Calculated properties

Compound	Symmetry	Functional	Remark	Lowest zone-centre optic mode frequency (negative when imaginary) [cm-1]
orthorhombic Li₆CoMnN₄	I222	WC	doubtful	116.4